[B1WC] monoclinic O5 Ta2 (#12), at p = 6 GPa: computed band gap = 3.4 eV; vs observed: O5 Ta2 (phase not stated) at ambient pressure: band gap 3.9 eV
[PBEsol+D3] BeZn3TeS3 (Cm): computed band gap = 1.9 eV
[DFT-PBEsol] rhombohedral Br6 Sr1 Th1 (#148): computed band gap = 4.0 eV
[GAM] orthorhombic Ir1 Si2 (#58): computed band gap = 0.0 eV